Computed values

compound  symmetry  case  method  E<sub>form</sub> [eV per atom]
MnFe4Al  P-1  -  r2SCAN meta-GGA  -0.1
cubic antiperovskite Ca<sub>3</sub>GeO  -  -  r2SCAN meta-GGA  -1.7
orthorhombic Ta<sub>4</sub>Ga<sub>2</sub>N  Pbam, no. 55  -  r2SCAN meta-GGA  -0.5
orthorhombic HfTi<sub>3</sub>N<sub>4</sub>  Cmmm, no. 65  -  r2SCAN+rVV10  -2.0
BiSc12Al11N24  Pm  -  HSE06 hybrid DFT  -1.5
C3As4  P-43m  no spin  r2SCAN meta-GGA  0.9
orthorhombic HfBi  Cmcm, no. 63  -  r2SCAN meta-GGA  -0.3
Zr<sub>3</sub>AlC<sub>2</sub> MAX phase  -  -  r2SCAN+rVV10  -0.9
monoclinic Na<sub>2</sub>PdF<sub>5</sub>  P2<sub>1</sub>/c, no. 14  -  r2SCAN+rVV10  -2.3
monoclinic K<sub>8</sub>Pb<sub>3</sub>CdCl<sub>16</sub>  C2/m, no. 12  -  r2SCAN+rVV10  -1.9
CaSnSiO5  C2/c  -  r2SCAN meta-GGA  -2.8
TcGaSi  I4/mmm  -  r2SCAN meta-GGA  -0.4